{"compound": "the reaction cyclo[CCCHCHCH]* → CHCHCHCC* on Si-terminated NbSi2(10-12)", "method": "RPBE//rev-vdW-DF2", "remark": "the surface itself rearranges", "activation barrier from the adsorbed reactant [eV]": 1.68}
{"compound": "F-terminated wurtzite ZnO(10-10) with 11.9 F/nm²", "system": "ligand transfer F* + SiHCl(CH3)2 → Cl* + SiHF(CH3)2, which hands Cl to a top Zn atom (originally bonded to 4 F and 1 O), cell area 1.34 nm²", "method": "rev-vdW-DF2//r2SCAN+rVV10", "remark": "not checked against measurements; the surface is metastable, as it has a lower form", "adsorption energy before reaction (negative if bound) [eV]": -0.43, "reaction energy (from the separated reactants to the separated products) [eV]": -0.89, "reaction energy (from the separated reactants to the adsorbed products, before desorption) [eV]": -0.80, "desorption energy of the gaseous product [eV]": -0.08}
{"compound": "quartz (silicon dioxide)", "space_group": "No. 154", "system": "nearest-neighbor Ga_{Si}–S_{O} pair, charge +1, atom: S with 1 O at 1.65 Å, 1 Si at 2.25 Å and 1 Ga at 2.34 Å, part of the defect", "method": "HSE06 ΔSCF on r2SCAN geometries", "remark": "such values missed their lab check, which had only other elements", "core-level S 2p binding-energy shift (relative to S on O's site at charge 0) [eV]": 3.94}
{"compound": "amorphous InGaZnO4 with a low mass density of 5.53 g cm⁻³", "system": "O atom (bonded to 3 In; 3.33 Å from the defect) at interstitial H (charge +1; as a hydroxyl; nearest metals Ga at 2.3 Å, Ga at 2.3 Å, Zn at 2.5 Å, In at 2.9 Å and In at 3.0 Å)", "method": "HSE06 on r2SCAN geometries", "remark": "such values missed their lab check; a learned potential made the glass; includes a lasting rearrangement of the glass", "quadrupole coupling C_Q of ¹⁷O [MHz]": 4.57}
{"compound": "substrate-free HfO2 film with a thickness of 6 cation layers, cut parallel to the (001) plane of the polar Pca21 crystal", "system": "polar axis c, 1×2 cell, with 2 × (OH⁻ added on the positive face and H⁺ added on the negative face), doped with 1 La for Hf and 1 interstitial H per 52 Å² cell, dopants in the middle layers", "method": "PBEsol on r2SCAN+rVV10 geometries", "remark": "not checked against measurements; sensitive to the arrangement of H; its sign can depend on which middle layer the dopants took", "change on doping in the vacuum-level step (polarization's positive face minus polarization's negative face) [eV]": -1.13}
{"compound": "Al-terminated D513 Ni2Al3(0001) with a flat, clean surface", "system": "slab cut with (Al) as the second layer, 1.44 Å beneath the top one, primitive surface mesh", "method": "r2SCAN", "remark": "not checked against measurements", "fraction of electrons reflected into another band": 0.16}
{"compound": "(110) surface of molybdenum with a 2×1 superstructure of oxygen in threefold hollows at half-monolayer coverage", "system": "surface Mo atom (bonded to 2 O and 10 Mo, and to N of the adsorbate; 1.0 Å below the adsorbate-free surface's top heavy atom) beside intact adsorbed N2O, adsorbate coverage of 0.89 per nm²", "method": "r2SCAN ΔSCF on r2SCAN+rVV10 geometries", "remark": "at best metastable, as a reacted form is lower", "core-level Mo 3d5/2 binding energy (from the Fermi level, calibrated to one measured line) [eV]": 228.45, "core-level Mo 3d5/2 binding-energy shift (relative to the substrate's own line) [eV]": 0.55, "initial-state part of the Mo 3d5/2 shift (relative to the substrate's own line) [eV]": 0.67, "final-state (screening) part of the Mo 3d5/2 shift (relative to the substrate's own line) [eV]": -0.12}
{"compound": "perovskite SrTiO3 with 1 La for Sr and 1 Al for Ti in 4 formula units", "system": "lowest arrangement found, (111) film at -2% biaxial strain, space group P1, pseudocubic axes a ≤ b ≤ c", "method": "PBEsol", "remark": "not checked against measurements; for one orientation of the dopants; the cell is polar, so this may be a frozen ferroelectric's response; omits the quantum motion that keeps real SrTiO3 non-polar; includes local shifts around the defects", "ionic polarization from formal charges [μC/cm²]": 2.0}
{"compound": "the gas-phase dissociative electron attachment e⁻ + TaO2H → TaO2 + H⁻", "method": "PBE0-D3(BJ)//ωB97X-D3(BJ)", "remark": "not checked against measurements", "thermochemical threshold energy at 0 K [eV]": 2.31}
{"compound": "SiH2F2_ads → SiH2F_ads + F_ads on silicon-terminated Mo3Si(110)", "method": "harmonic transition-state theory on rev-vdW-DF2", "remark": "this method missed its lab check on barriers", "log10 of the forward rate constant in s⁻¹ (200 °C)": 5.7, "log10 of the forward rate constant in s⁻¹ (300 °C)": 6.9, "log10 of the forward rate constant in s⁻¹ (400 °C)": 7.8, "log10 of the backward rate constant in s⁻¹ (300 °C, per site at unit coverages)": 10.5, "log10 of the reaction probability per collision from the gas (300 °C)": 0.0}
{"compound": "(Ca, Si)-codoped w-AlN with Ca on 12.5% and Si on 12.5% of cation sites", "system": "zero stress, single Al36Ca6Si6N48 SQS, monodomain state", "method": "PBEsol", "remark": "not checked against measurements", "piezoelectric constant e33 [C/m²]": 1.49, "piezoelectric constant e31 [C/m²]": -0.56, "piezoelectric constant e15 [C/m²]": -0.39, "piezoelectric constant e31,f of a clamped film [C/m²]": -1.10}
{"compound": "wurtzite gallium(III) nitride", "system": "O_{i} center, defect charge of 0", "method": "r2SCAN", "Bader charge of Ga (mean over 2 atoms 2.9 Å from the defect's centre) [e]": 1.63, "Bader charge of N (mean over 2 atoms 3.0 Å from the defect's centre) [e]": -1.62, "Bader charge of N (mean over 2 atoms 3.3 Å from the defect's centre) [e]": -1.61, "Bader charge of Ga (one atom 3.5 Å from the defect's centre) [e]": 1.62, "Bader charge of N (one atom 3.6 Å from the defect's centre) [e]": -1.61, "Bader charge of N (mean over 2 atoms 4.1 Å from the defect's centre) [e]": -1.62}
{"compound": "Si-Si bond-breaking attack of HF2⁻(aq) on the SiH2F-SiH3 cluster model of silicon", "system": "1 M etchant, 3 more waters treated explicitly, associative channel", "method": "r2SCAN-D4/SMD//B3LYP-D4", "remark": "this method missed its lab check; the change with temperature is unreliable", "log10 of the Eyring rate per bond in s⁻¹ (80 °C, 1 mol/L of etchant)": 1.9}
{"compound": "a free-standing (101) film of 8 cation layers cut from polar orthorhombic (Pca21) ZrO2", "system": "polar axis c, with 3 × (O replaced by 2 F) on each face per 37 Å² cell", "method": "r2SCAN+rVV10", "remark": "not checked against measurements; it may have no barrier to the lower form; only metastable", "mean cation Bader charge in cation layer 7 (counted from the polarization's positive face) [e]": 2.72, "mean cation Bader charge in cation layer 8 (counted from the polarization's positive face) [e]": 2.75}
{"compound": "a-InGaZnO (In:Ga:Zn = 10:1:1)", "system": "In atom (with a share of the trapped electrons; neighbours O at 2.09, 2.15, 2.34 and 2.37 Å; nearest metal Zn at 3.14 Å; 1.75 Å from the defect) at an O vacancy (charge 0; the missing O was bonded to 2 In and 1 Zn; nearest metals In at 1.7 Å, In at 1.9 Å, Zn at 2.1 Å, In at 3.4 Å and In at 3.5 Å)", "method": "r2SCAN", "remark": "such values missed their lab check, which had only other elements; a learned potential made the glass; it may ionize in a larger cell", "quadrupole coupling C_Q of ¹¹⁵In [MHz]": 209, "field-gradient asymmetry η": 0.52}
{"compound": "(H2)_i in a-InGaO (In:Ga = 1:1)", "system": "average over sites adjacent to voids", "method": "r2SCAN + transition-state theory", "remark": "a learned potential made the glass; not checked against measurements", "log10 of the lowest-barrier hop's rate per second (charge 0, from H2 to one H on metal and a hydroxyl, at 100 °C)": 4.4, "log10 of the lowest-barrier hop's rate per second (charge 0, from H2 to one H on metal and a hydroxyl, at 250 °C)": 6.6, "log10 of the lowest-barrier hop's rate per second (charge 0, from H2 to one H on metal and a hydroxyl, at 400 °C)": 7.8}